Calculated properties

Formula & Space group & Case & Theory & Lattice parameter a [Å] & Unit-cell edge length c [Å] & Mass density [g cm⁻³] & ⟨d$_{NN}$⟩ [Å] & Smallest first-neighbour distance of barium [Å] & Longest Ba bond length in the first coordination shell [Å] \\
\hline
BaSnCO & P3m1, trigonal & 4 GPa & PBEsol & 3.712 & 6.458 & 6.122 & 2.198 & 2.384 & 2.384 \\